r2SCAN+U predicts that VZnCuO4 (#74) (remark: the magnetic order is undecided) has a net magnetic moment of 0.0 μB/atom.
r2SCAN+rVV10 predicts that Y3Te2Se2 (#12) has a spin polarisation of the current, negative for the minority spin of 0.00 %, a root-mean-square Fermi velocity of 5.73 10⁵ m/s, a lowest plasma frequency of any direction of 2.79 eV, a resistivity times mean free path of 31.7 10⁻¹⁶ Ω m², a resistivity times mean free path, along the best axis of 25.8 10⁻¹⁶ Ω m² and a resistivity times mean free path, along the worst axis of 38.0 10⁻¹⁶ Ω m².
r2SCAN+rVV10 gives GaGe2As (#160) a shear modulus of 51 GPa and a Young's modulus of 124 GPa.
r2SCAN, harmonic gives Lu3Sc4MgIr8 (Pm-3m) a lowest optical phonon at Γ (negative if imaginary) by r2SCAN of 94 cm⁻¹, a highest phonon at Γ without the LO shift by r2SCAN of 317 cm⁻¹, a lowest phonon among the waves that double the cell (negative if imaginary) by r2SCAN of 61 cm⁻¹, a most imaginary phonon (negative, or 0 if there is none) by r2SCAN of 0 cm⁻¹, a top of the phonon spectrum by r2SCAN of 317 cm⁻¹ and a mean phonon frequency by r2SCAN of 159 cm⁻¹.
HSE06 predicts that TlSe-type GaInSe2 has a calculated band gap of 0.1 eV.
HSE06 fit to orders, Monte Carlo gives WMo2O6 (P-31m) (transition: Néel) a Néel temperature by the fit to orders in HSE06 of 1226 K.
r2SCAN+U predicts that MnPdO4 (P21/c) has a density of 5.93 g/cm³ and an energy above competing phases of 26 meV/atom.
r2SCAN+U predicts that MgMnGe2O6 (R3) has a formation energy of -2.1 eV/atom.
r2SCAN+rVV10 predicts that In2BiTe4 (#87) has a largest atomic moment of 0.43 μB, a magnetisation of 0.00 T and a lead of parallel spins over the best other order of -5 meV per magnetic atom.
r2SCAN predicts that a (20-21)-oriented Pb2Pd3Sb surface (#194) has a surface energy of 0.8 J/m2.
r2SCAN+U gives V3Ni2Pb2AgO12 (#142) a formation energy of -1.9 eV/atom.
Boltzmann transport with scattering in proportion to the density of states (r2SCAN's bands fitted to HSE06's, with spin-orbit coupling) predicts that Pb7Bi4Te11Se2 (P-1) (temperature: 600, bands: hse06) has a Seebeck coefficient without doping at 600 K, with scattering in proportion to the density of states of -339 μV/K.